Calculated properties

Within DFT (r2SCAN), MgScGaTiO₆ in R3 is found to have a magnetic moment per atom of 0.00 μB/atom.